First-principles data

Co2NbNiSi5 (space group P3m1) / DFT (r2SCAN) / density 5.629 g/cm³ / mean distance to the nearest neighbour 2.315 Å / lattice constant a 3.827 Å / lattice constant c 9.532 Å / mean distance from the Nb site to its 10 nearest neighbours 2.624 Å
AlC2PbTi4 (space group P-6m2) / DFT (r2SCAN) / density 6.338 g/cm³ / mean distance to the nearest neighbour 2.333 Å / lattice constant a 3.140 Å / lattice constant c 13.80 Å / mean distance from the Pb site to its 12 nearest neighbours 3.082 Å